magnesium hafnate (space group C2/m) / SevenNet-0+D3(BJ) (machine-learned potential) / formation energy -3.1 eV/atom
KSnClI2 (space group P2_1/m) / rVV10 / formation energy -1.4 eV/atom
SrCu2GeSi (space group I4mm) / rev-vdW-DF2 (remark: doubtful: it includes the strain energy of another functional's geometry) / formation energy -0.4 eV/atom
HgZn2Se3 (space group Imm2) / DFT-LDA (remark: doubtful: it includes the strain energy of another functional's geometry) / formation energy -0.5 eV/atom
K2TlPBr6 (space group R-3) / AM05 / formation energy -1.0 eV/atom
SrPtAl2 (space group R-3m) / PET-OMat-S (machine-learned potential) / formation energy -0.7 eV/atom
LaGe2TaO8 (space group I-4m2) / SCAN / formation energy -2.5 eV/atom
Ta-In compound Ta3In (space group Pm-3n) / r2SCAN meta-GGA / formation energy 0.1 eV/atom
Ba4Hg2BiAsSb2 (space group Pm) / vdW-DF3-opt2 (remark: doubtful: it includes the strain energy of another functional's geometry) / formation energy -0.8 eV/atom
InGa3P3Bi (space group R3m) / r2SCAN meta-GGA / formation energy -0.2 eV/atom
lithium hafnium rhodium silicide (LiHfRhSi) (space group F-43m) / vdW-DF3-opt1 / formation energy -0.8 eV/atom
Nb-V-Ni compound NbV3Ni2 (space group Fmm2) / DFT (PBEsol) / formation energy -0.1 eV/atom
Re-Al-Sn compound ReAlSn (space group I4mm) / RPA@r²SCAN (remark: doubtful: it includes the strain energy of another functional's geometry) / formation energy -0.1 eV/atom
K2GeMoN4 (space group I-4) / HSE06 hybrid DFT / formation energy -0.3 eV/atom
AgSeF6 (space group Fm-3m) / DFT-LDA / formation energy -1.5 eV/atom
Ba3SrTaNbS9 (space group P3m1) / MACE-MPA-0 (machine-learned potential) / formation energy -1.5 eV/atom